Calculated properties

compound, symmetry, system, theory, remark, result
amorphous SiO2 surface with OH at an areal density of 4.1 nm⁻², -, "C atom (in C12H33HfN4; bonded to 3 H and C; C-C 1.52 Å) of reacted Hf(NEtMe)4 (turned into C12H33HfN4 (with H from the slab, on O)), 0.69 nm⁻² coverage", HSE06 ΔSCF on r2SCAN+rVV10 geometries, "not checked against measurements; one small patch, and a learned potential made the glass; the surface is metastable, as it has a lower form; other products may be lower", C 1s binding energy shift relative to C bonded to 3 H and one C in gas-phase Hf(NEtMe)4 0.05 eV
aqueous-phase reaction of H2O with SiF3-SiH(SiH3)2 (Si cluster model) that breaks the Si-Si bond, -, associative reaction in pure water with 3 more waters included explicitly, ωB97M-V/SMD//B3LYP-D4, this method missed its lab check, "Gibbs energy ΔG at 25 °C of the third intermediate (an adduct) referenced to infinitely separated reactants 8.2 kJ/mol; Gibbs energy of the fourth transition state relative to the separated reactants (Si-Si breaks and 2 H transfers, 25 °C) 75.6 kJ/mol; free energy of the product complex with respect to the isolated reactants at 25 °C -85.5 kJ/mol"
amorphous oxide of In and Zn in the atomic ratio 1:2, -, "Zn atom (bonded to 5 O at 1.99 to 2.43 Å), pristine structure from quench run 7", LAK on r2SCAN geometries, such values missed their lab check; a learned potential made the glass, ⁶⁷Zn quadrupolar coupling constant C_Q 19.4 MHz
the aqueous cleavage of the Si-N bond of Si(NHSiH3)2(NH2)-NH2 (a cluster model of silicon nitride) by F⁻ with NH4⁺, -, "3 further explicit waters, etchant at 1 mol/L, its parts already together, associative path", PBE0-D3(BJ)/SMD//B3LYP-D4, this method missed its lab check; ωB97M-V's Si-N barriers are far below those from measured etch rates, "effective activation Gibbs energy at 25 °C (maximum rise above the lowest preceding minimum, reactants included) 45.8 kJ/mol; per-bond log10 TST rate (rate in s⁻¹) for 1 M preassociated etchant at T = 25 °C 4.8"
reaction Ti(N(CH3)2)2Cl2* + H* → Ti(N(CH3)2)Cl2* + HN(CH3)2* on Si/Ti-terminated Ti5Si3(0001), -, -, harmonic transition-state theory on rev-vdW-DF2, "this method missed its lab check on barriers; the program warned about an electronic state; the barrier may be far too high, as the path may not begin at the reactant's lowest pose", "log10 of the forward rate coefficient in s⁻¹ per surface site at 200 °C, for unit coverages of the reactants -6.9; log10 of the forward rate coefficient in s⁻¹ per surface site at 300 °C, for unit coverages of the reactants -3.2; log10 of the forward rate coefficient in s⁻¹ per surface site at 400 °C, for unit coverages of the reactants -0.7; common logarithm of the rate constant of the back reaction in s⁻¹ per site, at 300 °C and unit coverages 1.9"
"Ti-substituted Pca2₁ ZrO2, 12.5% of cation sites", -, "film orientation (001), biaxial strain +2%, one Zr28Ti4O64 SQS, switching path: uniform, via Pbcm, oxygen through the cation planes", r2SCAN+rVV10, this method missed its lab check; real films switch at far lower fields, "intrinsic switching field from the maximum slope of the energy path, forward 12.6 MV/cm; Ec (intrinsic, max. path slope, backward) 12.8 MV/cm"
wurtzite AlN, P63mc, "Cd on Al's site, charge 0, spin 1/2, about C3v symmetry, nucleus: Cd with 4 N at 2.12 to 2.26 Å, part of the defect, 2.26 Å from the atom with the most spin", PBEsol on HSE06 geometries, -, net unpaired spin inside the atomic Voronoi polyhedron 0.062 electrons
polar Pca2₁ HfO2 with cation-site fractions of 3.12% Mg and 6.25% Ta, -, "stress-free, one SQS (Hf29Ta2MgO64), homogeneous switching, polar layers become spacers and spacers become polar", r2SCAN, the same calculation in r2SCAN+rVV10 missed its lab check; real films switch at far lower fields, "intrinsic switching field from the maximum slope of the energy path, forward 16.9 MV/cm; Ec (intrinsic, max. path slope, backward) 21.3 MV/cm"
Ag₁ on 3% biaxially strained (tensile) monolayer WS2, -, -, PBEsol, the same calculation in r2SCAN+rVV10 missed its lab check on barriers, hopping diffusion barrier E_hop along the lowest-barrier direction 0.072 eV
ZnTe, F-43m, "P on Te's site, charge -1, Td symmetry, local vibrational mode: the 2nd highest of 2, mostly of atoms other than the defect's P", RPBE at r2SCAN's lattice, may lie within the host's longitudinal optical band, harmonic frequency calculated in the 64-atom host supercell with one k-point 211 cm⁻¹
hexagonal GeO2, -, "Be_{i}, lowest-energy state along the hop path", PBEsol, not checked against measurements, "lowest principal value of the defect elastic dipole, q = +2, Fermi energy at the valence-band maximum (expansion positive) -3.0 eV; middle principal elastic dipole moment at charge +2, Fermi level at VBM (sign convention: positive expands the crystal) 1.3 eV; P_max(q = +2, EF = E_VBM), largest eigenvalue of the elastic dipole tensor (positive = expansion) 2.2 eV"
Zr in the fcc-Cu Σ9(111)/(-1-15)[1-10] asymmetric tilt GB, -, 1 solute atom per 1.00 nm², RPBE, only its sign in r2SCAN was checked against measurements, "Rice-Wang change in work of separation per solute atom, solute left in its as-cleaved position (negative if embrittling) 0.68 eV"
amorphous oxide of In and Ga in the atomic ratio 2:1, -, "Ga atom (bonded to 5 O at 1.89 to 2.07 Å), pristine structure from quench run 8", r2SCAN with semicore states, such values missed their lab check; a learned potential made the glass, ⁷¹Ga QCC (C_Q) -11.8 MHz
"one NO molecule on free-standing nanoporous graphene (one C6 ring removed, 6 pore-edge C atoms replaced by N)", -, noncovalently adsorbed, HSE06-D3(BJ) on r2SCAN+rVV10 geometries, the spin state depends on the k-mesh, total spin moment Ms 0.97 Bohr magnetons
Si0.5Ge0.5(100)-(2×1) with the dangling bond of every dimer atom saturated by one H, -, "S atom (in F3S; bonded to 3 F, and to Ge of the surface) of reacted SF4 (split into F3S (on Ge) and F (on Si)), 0.82 nm⁻² coverage", r2SCAN ΔSCF on r2SCAN+rVV10 geometries, "not checked against measurements; one random arrangement of the alloy; other products may be lower; less sure, as electrons probably drifted into a level that the hole pulls down", S 2p3/2 BE shift from S with 4 bonded F neighbors in SF4 vapor -6.36 eV; final-state relaxation contribution to the S 2p3/2 chemical shift from sulfur bonded to 4 fluorine atoms in the free SF4 molecule -3.25 eV
isolated Mn adatom on Ir(111) at an A step (square microfacet), -, -, PBEsol, the same calculation in r2SCAN+rVV10 missed its lab check on barriers, "upper-terrace diffusion barrier (hopping) 0.201 eV; hopping activation energy along the base of the step 0.668 eV; descent saddle-point energy for the hop mechanism, relative to the upper-edge adsorption site 0.349 eV; excess energy of the hop-down transition state over the terrace-hop transition state 0.190 eV"
"GaAs(001)-β2(2×4), clean", -, "reaction AsH2C(CH3)3(g) → AsHC(CH3)3* + H* (dissociative adsorption) at the two atoms of one dimer (bare As and bare As), dimer of the uppermost layer, lateral cell area of 2.55 nm²", RPBE//r2SCAN+rVV10, not checked against measurements, reaction energy relative to the separated reactants 1.57 eV; E_rxn at the most stable site found (product vs. separated reactants) 0.25 eV
H2F3⁻ attack on a Si(CH3)3-NHSiH3 cluster representing SiCN with Si–N bond rupture in aqueous medium, -, "direct mechanism with no adduct intermediate, 3 additional explicit waters, etchant concentration 1 mol/L", PBE0-D3(BJ)/SMD//B3LYP-D4, this method missed its lab check; ωB97M-V's Si-N barriers are far below those from measured etch rates, "effective activation Gibbs energy at 25 °C (maximum rise above the lowest preceding minimum, reactants included) 61.1 kJ/mol; log10 of the per-bond transition state theory rate in s⁻¹ at 25 °C in 1 M etchant 2.1"
orthorhombic GeSe, -, Bi_{Ge}, HSE06, "spin-orbit coupling matters here, and is left out; this method missed its lab check", (+/-) charge transition level above the VBM 1.19 eV; (+/-) charge transition level below the CBM 0.18 eV
shorted capacitor of tetragonal (P42/nmc) Hf0.5Zr0.5O2 (100) between O-ended IrO2(100) electrodes, -, "8 cation planes thick, ordered alloy, clamped to the polar phase's lattice, pseudocubic indices, fourfold axis in the plane along the polar phase's long axis, rutile IrO2 strained to fit the film, abrupt single-domain model", r2SCAN+rVV10, not checked against measurements; an electrode reconstructed; the reference film became distorted at an interface, energy difference ΔE with respect to the equivalent polar-film capacitor -17 meV per formula unit; energy relative to the polar capacitor attributable to the two interfaces plus the field -0.77 J/m2
alpha-Ge, -, "S_{Ge}-F_{i} pair, at the measured lattice, charge +1, atom: S with 4 Ge at 2.45 to 3.00 Å, part of the defect", r2SCAN ΔSCF, "such values missed their lab check, which had only other elements; one k-point can split like atoms by about 0.3 eV", initial-state contribution to the S 2p core-level shift relative to substitutional S on the Ge site in charge state 0 0.67 eV
Si-I, -, "Au_{Si}-Sb_{Si} pair, charge 0, spin 1, about C3v symmetry, nucleus: Au with 3 Si at 2.39 to 2.40 Å and 1 Sb at 2.62 Å, part of the defect and with the most spin", DD-PBE0 on HSE06 geometries, the ground state is unsure, net unpaired spin inside the atomic Voronoi polyhedron 0.342 electrons
interstitial H near the Si(001)/SiO2 interface, -, "depth of 0.6 Å in amorphous SiO2 from interface 1, 2 Si neighbor(s) in charge state +1, 1 Si neighbor(s) in charge state -1", HSE06, one site in one model; its depth differs with its charge; this method missed its lab check, "ε(+1/-1) − E_VBM, Si 0.86 eV; separation of the Si conduction-band bottom from the +1/-1 charge-state transition level, E_CBM − ε 0.27 eV; (+1/-1) charge transition level above the a-SiO2 VBM 4.47 eV; depth of the (+1/-1) defect level below the conduction band edge of amorphous SiO2 3.00 eV"
the gas-phase protolysis AlH(CH3)I + HI → AlHI2 + CH4, -, -, r2SCAN-D4//ωB97X-D3(BJ), -, enthalpy of reaction at 298 K -143.5 kJ/mol